Simulation summary

[r2SCAN+rVV10] NaCuSnCl6 (P-31c): magnitude of e²qQ/h at the Cl site = 31.2 MHz, highest Cl NQR frequency = 16.3 MHz
[r2SCAN+U] BaLa5Cr5TiO18 (P3): Ba 5p orbital occupancy per atom = 5.8, occupied Ba 5p band center relative to the valence band maximum = -10.89 eV, La 5d orbital occupancy per atom = 1.1, occupied La 5d band center relative to the valence band maximum = -3.56 eV, La 4f orbital occupancy per atom = 0.2, occupied La 4f band center relative to the valence band maximum = -2.63 eV
[r²SCAN] LaMgAu4In2 (R-3m): volume = 21.5 Å³ per atom
[HSE] NaLi2VF6 (R3): magnitude of the largest V magnetic moment within atomic spheres = 1.55 μ_B
[r2SCAN+U] BaCrF4 (C2/m): average Ba Bader charge = 1.74 e, average Cr Bader charge = 1.54 e, average F Bader charge = -0.82 e
[r²SCAN] CaPd2GaGe (P4/nmm): spectral width of the hyperbolic regime = 0.00 eV, average interband ε₂ between 800 and 2500 nm = 34
[r²SCAN] Cs3Cd2PaO6 (P-3m1): Vzz(Cd) = 36.5 ×10²¹ V/m², EFG asymmetry parameter η at the Cd site = 0.00, Vzz(Pa) = -17.5 ×10²¹ V/m², EFG asymmetry parameter η at the Pa site = 0.00, Vzz(O) = 5.66 ×10²¹ V/m², EFG asymmetry parameter η at the O site = 0.21
[r²SCAN] Sr4RhGa3 (Pmm2): Vzz(Rh) = 4.77 ×10²¹ V/m², EFG asymmetry parameter η at the Rh site = 0.43